DFT results

crystal, symmetry, functional, remark, result
Sn2VTe4, "P-1, No. 2", HSE06, -, density of states within about 0.4 eV of the Fermi level 0.207 states/eV per atom; largest spin moment on one atom 2.564 μB
Sc8AsP3Sb4, "I4/mmm, No. 139", PBEsol, -, density of states within about 0.4 eV of the Fermi level 0.171 states/eV per atom
In2SnGeTe4, "P1, No. 1", PBEsol, -, density of states within about 0.4 eV of the Fermi level 0.410 states/eV per atom; energy relative to the P2/m order -1.696 meV/atom
WMoRe2Te8, "Imm2, No. 44", r2SCAN, "doubtful: the average over energy may be far from the value at the Fermi level itself, and can even change the other way", density of states within about 0.4 eV of the Fermi level 0.529 states/eV per atom